Simulation summary

compound; space group; measured; functional; remark; result
YAgSn; P63mc; -; DFT-PBE; -; energy of formation -0.62 eV per atom
SrAlPbH; P3m1; -; r²SCANh; -; net moment 0.00 μB per atom
ScCoNiAl; F-43m; -; DFT-r2SCAN; the magnetic order is undecided; "largest atomic moment 1.33 μB; magnetisation 0.00 T; size of the spin polarisation at Fermi level 0.0 %; lead of parallel spins over the best other order -4 meV per magnetic atom"
YBeScO4; Pnma; -; diffusion Monte Carlo on cohesion (with LDA's fixed nodes); -; cohesive energy by diffusion Monte Carlo 6.94 eV per atom
CdInBr3; Pnma; -; DFT-HSE06; -; calculated least direct gap 2.91 eV
Nd2RuOs3B4; C2; -; DFT-PBE; -; bulk modulus 190 GPa
Ca2BN2(N3); P4/mmm; -; DFT-HSE06; -; calculated least direct gap 3.44 eV
InSe; Iba2; InSe (phase not stated): band gap = 1.25 eV; DFT-HSE06; -; calculated band gap 1.33 eV
NH4FeF4; I-4c2; -; DFT-r2SCAN; -; "density 2.75 g/cm³; energy above competing phases -11 meV/atom; cohesive energy 3.87 eV/atom"
RuSeS; P213; -; DFT-r2SCAN; -; "density 7.21 g/cm³; energy above competing phases 18 meV/atom; cohesive energy 4.52 eV/atom"
MgPtF6; R-3; -; DFT-r2SCAN; -; net moment 0.00 μB per atom
GdCr(NH2)6; R-3; -; r²SCAN+rVV10; -; "largest atomic moment 6.91 μB; magnetisation 0.74 T; lead of parallel spins over the best other order 1 meV per magnetic atom"